According to the RPA on a reaction (on r2SCAN's orbitals), ZrRhSb [F-43m] has an energy to release solid antimony in the random-phase approximation of 1.64 eV per Sb atom.